| formula | space group | system | experiment | method | remark | result |
|---|---|---|---|---|---|---|
| Ge4SnSeTe4 | R3m | - | - | DFT (PBEsol) | - | mass density 6.323 g/cm^3; mean nearest-neighbour (NN) spacing 2.844 Å; lattice parameter along the a axis 4.171 Å; lattice parameter c 52.23 Å; average Ge-site bond length (6 nearest neighbors) 2.959 Å |
| orthorhombic PbBaO₂ | Pma2 | +3% uniaxial strain along [100] | - | rev-vdW-DF2 | - | theoretical smallest direct gap 1.594 eV |
| orthorhombic Ge₂N₂O | Cmc2₁ | - | - | DFT (LDA) | doubtful: it includes the strain energy of another functional's geometry | formation enthalpy -0.79 eV/atom |
| PbSi3C3Sn | R3m | - | - | vdW-DF-cx | - | theoretical band gap Eg 0.00 eV |
| rhombohedral NiCoSi₂P₂ | R3m | - | - | MACE-MPA-0 (machine-learned potential) | - | Voigt–Reuss–Hill shear modulus 22.37 GPa; E_VRH 64.15 GPa; C11 192.7 GPa; C12 144.0 GPa; C13 146.4 GPa; C33 187.8 GPa |
| tetragonal SbFeO₃ | P4mm | - | - | HSEsol | - | maximum local spin moment 4.068 Bohr magnetons |
| SnBi2Sb2Te7 | P-3m1 | at 1 GPa | - | PET-OMat-S+D3(BJ) (machine-learned potential) | without LO-TO splitting | highest Γ-point phonon frequency 160 cm⁻¹ |
| trigonal AlInN₂ | P3m1 | +2.25% uniaxial strain along [1-100], other dimensions held | Al0.5In0.5N (alloy, wurtzite, P63mc): optical gap 2.56 eV (film, sputtered on sapphire, degenerate n-type 10^20-10^21 cm-3, Burstein-Moss shifted) | PBE+D3(BJ) | - | theoretical band gap Eg 0.92 eV |